Simulation summary

[HSE06 ΔSCF on r2SCAN geometries] hafnon (HfSiO4), P substitutional on Si complexed with a La substitutional on Hf (PSi–LaHf), charge -2, atom: Si with 4 O at 1.67 to 1.71 Å and 1 P at 2.30 Å, 2.3 Å from the defect (remark: such values missed their lab check; the frozen core may make Si's shifts 10 to 20% too large): core-level Si 2p binding-energy shift (relative to the perfect crystal) = -0.79 eV
[r2SCAN meta-GGA] Pt_Si–H near the interface of HfO2/SiO2 on Si0.75Ge0.25(001) biaxially strained to Si, 3.1 Å into Si0.75Ge0.25 from interface 1 (top (001) face of Si0.75Ge0.25, in contact with SiO2) (remark: one site in one model; one charge is only metastable; not checked against measurements): transition level above valence band of Si0.75Ge0.25 (+1/0) = -0.15 eV
[r2SCAN molecular dynamics] Si2N2O, lattice Si atom given an initial recoil energy, sinoite structure, axes c < b < a, bonded to 3 N and 1 O, 200-atom cell at 0 K, recoil about 3° off the reverse of one of its bond directions (away from that neighbour), 68° from pointing at a bonded neighbour, 81° from c, passing 1.6 Å from the N atom 0.7 Å ahead (remark: this method missed its lab check in oxides; from the kinematics of one head-on collision with a free atom): minimum H ion energy to give the threshold recoil (for any lasting damage) = 306 eV, minimum He ion energy to give the threshold recoil (for any lasting damage) = 93.9 eV, minimum B ion energy to give the threshold recoil (for any lasting damage) = 51.1 eV, minimum F ion energy to give the threshold recoil (for any lasting damage) = 42.6 eV, minimum Ar ion energy to give the threshold recoil (for any lasting damage) = 42.3 eV, minimum As ion energy to give the threshold recoil (for any lasting damage) = 51.7 eV
[PBEsol ΔSCF on r2SCAN+rVV10 geometries] AlN(10-10) surface with every topmost Al capped by one NH2 and every topmost N by one H, O atom (in C3H10AlN2O; bonded to C and Al; accepting 2 H bonds from N) of the adsorbed product of the step N-AlMe(OiPr)* + N2H4 → N-Al(OiPr)(NHNH2)* + CH4 (earlier: AlMe2(OiPr) monomer binds at N-H and loses Me as CH4), 1.08 nm⁻² coverage (remark: its lab check passed, but had no case like this; the product may have lower forms): core-level O 1s binding energy (from the vacuum level of the adsorbate-free surface, calibrated to one measured line) = 535.26 eV
[HSE06 hybrid DFT] Pca2₁ HfO2 with Y on 6.25% and V on 6.25% of the cation sites, fully relaxed Hf28Y2V2O64 supercell, one special quasi-random structure (remark: not checked against measurements): Hill bulk modulus = 162 GPa, Hill shear modulus = 83 GPa
[HSE06 hybrid DFT] HfO2 in Pca21, Mg on Hf's site next to Sc on Hf's site, charge 0, spin 1/2, about C1 symmetry (remark: a lower, rearranged state exists; the electron may be partly the host's own): net spin on all the Hf atoms = -0.03 electrons, net spin on all the Mg atoms = 0.00 electrons, net spin on all the O atoms = 1.03 electrons, net spin on all the Sc atoms = 0.00 electrons
[r2SCAN on HSE06 geometries] sapphire (Al2O3), La substitutional on Al complexed with a C substitutional on Al (LaAl–CAl), charge +2, spin 1/2, about C1 symmetry, nucleus: Al with 5 O at 1.79 to 1.97 Å, 2.69 Å from the atom with the most spin: quadrupole coupling eQVzz/h of ²⁷Al = 6.62 MHz, net spin on the atom (in its Voronoi cell) = -0.004 electrons
[DFT (PBEsol)] clean Cu(111), band of the skeletal bend at CH bonded to two C (mixed with the skeletal bend at CH bonded to two C and Cu; skeletal bend at C bonded to two C and N; the 5th highest in wavenumber of 5 such; one mode per cell) at the reacting site after the step aniline → NHPh* + H* (aniline dissociates at a bond to H), computational cell 0.9 nm² in area (remark: not checked against measurements; the product may have lower forms): infrared intensity (per cell, field normal to the surface) = 0.4 km/mol
[DD-RSH-CAM] tetragonal PbTiO3 in P4mm, Pt on Pb's site (remark: spin-orbit coupling matters here, and is left out; less sure for a partly filled d or f shell; a charge may not be stable): transition level above valence band (+4/+1) = 0.28 eV, transition level below conduction band (+4/+1) = 3.58 eV
[HSE06 hybrid DFT] stibnite Sb2S3, Sn substitutional on Sb (SnSb), at the 4c position, 5 × S at ⟨d⟩ = 2.70 Å, Δμ = 0 for every species exchanged, relative to its elemental phase (remark: not checked against measurements): formation energy with Fermi level in mid gap = -0.14 eV, most stable charge with Fermi level in mid gap = -1 e, formation energy with Fermi level at valence band top (charge +1) = -0.51 eV, formation energy with Fermi level at valence band top (charge -1) = 0.78 eV
[HSE06 hybrid DFT] wurtzite GaN in P6_3mc, Mo interstitial defect (Mo_i), charge +1, spin 1/2, about C3v symmetry, nucleus: N with 4 Ga at 1.93 to 2.07 Å and 1 Mo at 2.36 Å, 2.36 Å from the atom with the most spin, mean of 3 alike: isotropic ¹⁴N hyperfine coupling a = -3.08 MHz, axial ¹⁴N hyperfine coupling b (A∥ = a + 2b) = 0.55 MHz, quadrupole coupling eQVzz/h of ¹⁴N = 0.54 MHz, field-gradient asymmetry η = 0.04, net spin on the atom (in its Voronoi cell) = 0.008 electrons, net s spin on the atom (in its PAW sphere) = -0.001 electrons
[HISS] near-interfacial oxygen vacancy in the HfSiO4/Si(001) system, 7.4 Å into the amorphous HfSiO4 from interface 2, the lower (001) face of Si against HfSiO4, at a site bonded to 1 Hf + 1 Si, Fermi level at the VBM of Si, against O2 molecules (remark: one site in one model; not checked against measurements): formation energy (charge +1) = 6.22 eV, formation energy (charge 0) = 6.47 eV
[r2SCAN+rVV10] wurtzite ZnO containing 8.33 at.% beryllium relative to total cations, (0001)-oriented film at 0% epitaxial strain, biaxial, one Zn44Be4O48 special quasirandom structure, uniform switching through the hexagonal layered (h-BN-type) phase: mean travel of the anions relative to the cations = 1.235 Å, effective charge of an anion over its travel = -1.99 e
[DFT-LDA] a bilayer of GaSe-type Ga2SeTe (Se-Ga-Ga-Te from the bottom) on GaSe-type Ga2SeTe (Te-Ga-Ga-Se from the bottom) sliding from AbbA BaaB to AbbA CbbC stacking, sites lettered from the bottom, anions in capitals (remark: not checked against measurements): lattice constant (fixed at the lone layer's) = 3.865 Å, sliding barrier (out of AbbA CbbC stacking) = 28.48 meV per unit cell, sliding barrier per area (out of AbbA CbbC stacking) = 2.201 meV/Å², sliding barrier (out of AbbA BaaB stacking) = 13.54 meV per unit cell, peak interlayer shear stress (out of AbbA CbbC stacking) = 498 MPa
[ωB97X-D3(BJ)] the gas-phase ligand exchange IrHF5 + AlH3 → IrH2F4 + AlH2F (remark: a species has a lower, rearranged form): reaction entropy at 298 K and 1 bar = 16.0 J/(mol K), zero-point contribution to the reaction enthalpy = 6.0 kJ/mol
[DFT (PBEsol)] Hf0.5Zr0.5O2:Sn (Pca2₁, Sn on 6.25% of cation sites), film orientation (111), biaxial strain +2%, one Hf15Zr15Sn2O64 SQS, switching path: uniform, via tetragonal (remark: not checked against measurements): switching barrier = 44.0 meV per formula unit, energy of the reversed state relative to the start, with the dopants left in place = 3.9 meV per formula unit, spontaneous polarization (half the charge switched along c) = 46.0 μC/cm²
[LAK ΔSCF on r2SCAN geometries] a-InGaZnO4 obtained at a quenching rate of 3 K ps⁻¹, O atom (of those within 4 Å) whose 1s level changes most at an O vacancy (charge +2) (remark: not checked against measurements; a learned potential made the glass; some sites aren't minima in HSE06; some sites include a lasting rearrangement of the glass): scatter (1σ) of the core-level O 1s binding-energy shift (over 38 sites) = 0.39 eV
[harmonic transition-state theory on RPBE//rev-vdW-DF2] reaction dmap* → CH3N(CH3)CH2C(CH3)O* + H* on Al/Ni-terminated NiAl(110) precovered with 6.4 O per nm², 0.94 nm² cell, dmap: 1-dimethylamino-2-propoxide (remark: the surface itself rearranges; the layer rearranges into a higher form than its reference, and a lower one may exist; the barrier may be too high, as the path starts above the reactants' lowest state; the search may have missed a lower arrangement of the layer): log10 of the backward rate constant in s⁻¹ (300 °C, per site at unit coverages) = 12.1
[r2SCAN meta-GGA] ordered Hf0.5Zr0.5O2 in Pc, O vacancy defect complexed with a Ga substitutional on Hf (VO–GaHf), O site, 2 Hf + 1 Zr neighbours at a mean 2.11 Å, net moment 0 μB at charge -1 and 1 μB at charge -2 (remark: the host also self-traps holes; such values missed their lab check): emission width at 0 K (hole capture at charge -2) = 0.43 eV
[r2SCAN molecular dynamics] 2D MoS2 (one layer) with added O at 8.6 nm⁻², recoil ejection of SO from the surface, single 3.075 eV recoil event, entire SO fragment knocked perpendicularly away from the surface, initially held by 2 S–O bonds with its S atom 3.25 Å lower than the highest atom, lateral cell area 1.40 nm², 0 K (remark: may be off, as the trajectory didn't conserve energy well): angle of its flight from the normal (as the SO2 comes clear) = 33 degrees, kinetic energy of its lateral motion (as the SO2 comes clear) = 0.10 eV, kinetic energy of its rotation and vibration (as the SO2 comes clear) = 0.17 eV, kinetic energy of the slab (as the SO2 comes clear) = 1.42 eV, largest displacement in the slab (as the SO2 comes clear) = 2.51 Å
[r2SCAN meta-GGA] zinc-blende InP in F-43m, Re on In's site, net spin 1 μB at charge +1 and 0 μB at charge 0 (remark: such energies were too low in their lab check): vertical emission energy if radiative (electron capture at charge +1) = 0.56 eV, vertical photoionization energy (electron release from charge 0) = 0.74 eV, vertical emission energy if radiative (hole capture at charge 0) = 0.29 eV, vertical photoionization energy (hole release from charge +1) = 0.47 eV
[r2SCAN meta-GGA] near-interface N_O plus H in an a-Al2O3/a-InGa3Zn2O8 stack, in the amorphous InGa3Zn2O8, 0.2 Å away from interface 1 (remark: one site in one model; a metastable level in HSE06; the glass itself may hold the carrier; the passivant doesn't stay bonded at the defect; a nearby site is lower; a lower state of another sort isn't counted; includes a wider rearrangement of the stack; its depth differs with its charge; the same calculation in HSE06 missed its lab check): transition level above valence band of amorphous InGa3Zn2O8 (+3/+2) = 1.35 eV
[ωB97M-V/SMD//B3LYP-D4] the aqueous cleavage of the Si-As bond of SiF3-AsH2 (a cluster model of arsenic-doped silicon) by water, 3 further explicit waters, in pure water, associative path (remark: this method missed its lab check; in ωB97M-V/SMD it lies below a neighboring minimum, so is no barrier from that side): Gibbs energy of the first transition state relative to the separated reactants (Si-O forms, 25 °C) = 28.5 kJ/mol, Gibbs energy of the second transition state relative to the separated reactants (H transfer, 25 °C) = 18.4 kJ/mol
[r2SCAN meta-GGA] an O vacancy near the interface of amorphous La2O3 on amorphous HfO2, 1.3 Å into the amorphous HfO2 from interface 1, total charge +1, reaction: H in the O vacancy → the vacancy + H on a nearby anion (remark: one path at one site in one model; not checked against measurements): forward barrier = 2.50 eV